Task: estimate the DFT (r2SCAN) result for Ta₇C₃ (No. 173) (partner: Zn(0001), face: (0 0 1)).
Answer: work of adhesion Wad on Zn(0001) (r2SCAN) 3.25 J/m^2

Q: What does DFT (r2SCAN) give for γ′-TaCo₃ (partner: Zn(0001))?
A: The work of adhesion Wad on Zn(0001) (r2SCAN) is 2.51 J/m^2, the r2SCAN wetting ratio with Zn(0001) is 3.23 and the r2SCAN interface energy with Zn(0001) is 0.47 J/m^2.

Q: What does DFT (r2SCAN) give for tricopper silicide (No. 194)?
A: The work of adhesion Wad on Zn(0001) (r2SCAN) is 1.36 J/m^2 and the r2SCAN interface energy with Zn(0001) is 0.23 J/m^2.

Task: estimate the DFT (r2SCAN) result for W₇C₃ (No. 173) (partner: Zn(0001)).
Answer: work of adhesion Wad on Zn(0001) (r2SCAN) 2.77 J/m^2, r2SCAN wetting ratio with Zn(0001) 3.56 and r2SCAN interface energy with Zn(0001) 1.21 J/m^2